[PET-MAD-S 1.6 (machine-learned potential)] magnesium hafnium oxide (Mg2HfO4) (space group Fd-3m, No. 227), at p = 8 GPa: volume = 10.8 Å³/atom
[DFT-LDA] cesium rubidium zinc iodide (CsRbZn2I6) (space group Cm, No. 8) (remark: doubtful: it relaxed to a cell whose proportions differ from the given one's by over 8%): hole mass (harmonic mean over directions) = 0.715 m_e, highest zone-centre vibration of the computed cell = 205.4 cm⁻¹, energy of mixing from CsZnI3 and RbZnI3 in the Cmc21 structure = 0.199 meV/atom
[HSE06 hybrid DFT] Sn2CdTe2Se (space group C2, No. 5): density of states within about 0.4 eV of the Fermi level = 0.090 states/eV per atom
[DFT (PBEsol)] rubidium vanadium telluride (RbVTe3) (space group C2221, No. 20): formation energy = -0.53 eV/atom